[GGA-PBEsol] CaZrP₂O₈ (space group #12), keeping the SrZrP₂O₈ lattice: lowest Γ-point phonon frequency excluding acoustic modes (imaginary reported as negative) = 53.78 cm^-1, mean electronic dielectric constant ε∞ = 3.115, isotropically averaged refractive index n(λ → ∞) = 1.765
[GGA-PBEsol] LiCuS (space group #194): lowest Γ-point phonon frequency excluding acoustic modes (imaginary reported as negative) = 32.84 cm^-1
[SevenNet-l3i5 (machine-learned potential)] LiO2Cl (space group Cmcm): lowest Γ-point phonon frequency excluding acoustic modes (imaginary reported as negative) = 46.10 cm^-1
[r²SCAN+rVV10] Sn₂TiS₃Se₃ (space group #156), at p = 2 GPa: lowest Γ-point phonon frequency excluding acoustic modes (imaginary reported as negative) = 27.43 cm^-1
[r²SCAN] Ba₂SiGeO₆ (space group #225) (remark: doubtful: two programs disagree under PBEsol): lowest Γ-point phonon frequency excluding acoustic modes (imaginary reported as negative) = -185.6 cm^-1
[r²SCAN] Sr₂Mn₂OTe₂F₂ (space group #139), -1% uniaxial strain parallel to [110]: lowest Γ-point phonon frequency excluding acoustic modes (imaginary reported as negative) = 69.82 cm^-1
[MACE-MPA-0 (machine-learned potential)] NaBO2 (space group I-42d): lowest Γ-point phonon frequency excluding acoustic modes (imaginary reported as negative) = 146.5 cm^-1
[r²SCAN] NaICl₂ (space group #15), under biaxial strain of +2% in the (001) plane: lowest Γ-point phonon frequency excluding acoustic modes (imaginary reported as negative) = 29.06 cm^-1
[GGA-PBEsol] ordered HgS₀.₇₅Te₀.₂₅ (space group #160), keeping the Cd₄S₃Te lattice: lowest Γ-point phonon frequency excluding acoustic modes (imaginary reported as negative) = 12.23 cm^-1
[r²SCAN] Bi₄As₂TeSe₃ (space group #8): lowest Γ-point phonon frequency excluding acoustic modes (imaginary reported as negative) = 30.31 cm^-1
[GGA-PBEsol] La2Ir2Ni (space group Immm), +1.5% biaxial strain in the (001) plane: lowest Γ-point phonon frequency excluding acoustic modes (imaginary reported as negative) = 70.07 cm^-1
[HSE] BaYAgSe₃ (space group #63): lowest Γ-point phonon frequency excluding acoustic modes (imaginary reported as negative) = 44.59 cm^-1
[r²SCAN] Cs₃NaAuI₂Cl (space group #6): lowest Γ-point phonon frequency excluding acoustic modes (imaginary reported as negative) = 23.66 cm^-1, mean electronic dielectric constant ε∞ = 2.769, isotropically averaged refractive index n(λ → ∞) = 1.664
[PET-OMat-S (machine-learned potential)] ZrTi₂Ni₃Si₃ (space group #156), keeping the ZrTi₂Pt₃Si₃ lattice: lowest Γ-point phonon frequency excluding acoustic modes (imaginary reported as negative) = 97.28 cm^-1
[PET-MAD-S 1.6 (machine-learned potential)] Cs₂CdZnF₆ (space group #225): lowest Γ-point phonon frequency excluding acoustic modes (imaginary reported as negative) = 84.64 cm^-1
[HSE] Cu₂Al (space group #36): lowest Γ-point phonon frequency excluding acoustic modes (imaginary reported as negative) = 71.96 cm^-1
[rVV10] Ag₂TeI₆ (space group #162): lowest Γ-point phonon frequency excluding acoustic modes (imaginary reported as negative) = 12.07 cm^-1
[GGA-PBEsol] SbSO (space group #139), -1% uniaxial strain parallel to [110]: lowest Γ-point phonon frequency excluding acoustic modes (imaginary reported as negative) = 14.57 cm^-1
[LDA] open-framework Si (Si24) (space group #63): lowest Γ-point phonon frequency excluding acoustic modes (imaginary reported as negative) = 54.31 cm^-1
[PET-OMat-S (machine-learned potential)] BeCd₃STe₃ (space group #160): lowest Γ-point phonon frequency excluding acoustic modes (imaginary reported as negative) = 27.11 cm^-1
[HSE] Cu₂CdSiSeTe₃ (space group #8), -2% uniaxial strain parallel to [100]: lowest Γ-point phonon frequency excluding acoustic modes (imaginary reported as negative) = 45.54 cm^-1
[HSE] Sr₂PtZn (space group #160): lowest Γ-point phonon frequency excluding acoustic modes (imaginary reported as negative) = 72.86 cm^-1
[GGA-PBEsol] Hf4CB3 (space group Pm-3m): lowest Γ-point phonon frequency excluding acoustic modes (imaginary reported as negative) = 129.8 cm^-1, λ = 0.346, mean free path of electrons at room temperature = 11.20 nm
[PET-OMAD-S (machine-learned potential)] SrAlSn₃ (space group #107) (remark: doubtful: this method may have relaxed the cell to another structure than the given one): lowest Γ-point phonon frequency excluding acoustic modes (imaginary reported as negative) = 49.31 cm^-1
[r²SCAN] PbHgTe2 (space group Pmn21), at 1 GPa: lowest Γ-point phonon frequency excluding acoustic modes (imaginary reported as negative) = 21.78 cm^-1
[LDA] rhombohedral Sb, (11-20)-plane biaxial strain: +1%, cell clamped out of plane: lowest Γ-point phonon frequency excluding acoustic modes (imaginary reported as negative) = 102.4 cm^-1
[PET-OMat-S (machine-learned potential)] InGa3P4 (space group Pm), at 3 GPa: lowest Γ-point phonon frequency excluding acoustic modes (imaginary reported as negative) = 49.84 cm^-1
[MACE-MPA-0 (machine-learned potential)] ZrNbMoRu (space group F-43m): lowest Γ-point phonon frequency excluding acoustic modes (imaginary reported as negative) = 163.0 cm^-1
[HSE] BaCu₂Al (space group #194): lowest Γ-point phonon frequency excluding acoustic modes (imaginary reported as negative) = 29.79 cm^-1
[PET-MAD-S 1.6 (machine-learned potential)] Cd₄ZnSeTe₄ (space group #119): lowest Γ-point phonon frequency excluding acoustic modes (imaginary reported as negative) = 29.86 cm^-1
[r²SCAN] AgCNTe (space group #58): lowest Γ-point phonon frequency excluding acoustic modes (imaginary reported as negative) = 12.98 cm^-1
[PET-MAD-S 1.6 (machine-learned potential)] In₇P₂As₃Sb₂ (space group #160): lowest Γ-point phonon frequency excluding acoustic modes (imaginary reported as negative) = 23.99 cm^-1